Computed values

| Formula | Theory | d-band center of surface-layer Mo relative to the Fermi level [eV] |
|---|---|---|
| Mo(110) slab | r2SCAN+rVV10 | -0.22 |